ligand exchange between [TiO(OH)₄]²⁻ and C₆H₆O₃ in water (yielding [TiO(C₆H₅O₃)(OH)₃]²⁻ + H₂O), ligand, in any protonation state: maltolate by DLPNO-CCSD(T)/CBS//B3LYP-D4 plus ωB97M-V/SMD solvation with no outer waters (remark: not checked against measurements, and ωB97M-V/SMD's mean absolute error on binding constants is 9.3 log units) => log10 of the equilibrium constant at 25 °C 6.8
substitution step from [Hf(OH)₄(H₂O)₂] + C₆H₆O to [Hf(C₆H₅O)(OH)₃(H₂O)₂] + H₂O in water, ligand, in any protonation state: phenolate by ωB97M-V/C-PCM//B3LYP-D4 with no outer waters (remark: not checked against measurements, and ωB97M-V/SMD's mean absolute error on binding constants is 9.3 log units) => log10 of the equilibrium constant at 25 °C 0.7